Computed values

According to rev-vdW-DF2, Ta<sub>3</sub>Nb<sub>3</sub>S<sub>4</sub> (space group Amm2, No. 38) has an excess enthalpy over a mechanical mixture of I4/mmm Nb<sub>3</sub>S<sub>2</sub> and I4/mmm Ta<sub>3</sub>S<sub>2</sub> of 6.423 meV atom⁻¹.